Simulation summary

Task: estimate the Stillinger-Weber (force field) result for Cd3S2Se (P3m1).
Answer: volume 25.8 Å^3/atom

Q: What does DFT-PBE give for Ba2LaNbS6 (C2/m)?
A: The volume is 27.4 Å^3/atom.

Q: What does DFT-PBEsol give for Ru2SnSi (P21)?
A: The volume is 15.0 Å^3/atom.

Task: estimate the PET-OMat-S (machine-learned potential) result for Nb₃V₃SnGe (Pmm2) (uniaxial [010] strain of -0.8%).
Answer: volume 16.5 Å^3/atom